PBE0-D3(BJ)//ωB97X-D3(BJ) run on reaction ScF₂(g) + e⁻ → ScF⁻(g) + F(g) (remark: not checked against measurements) finished: thermodynamic threshold (T = 0 K) = 5.54 eV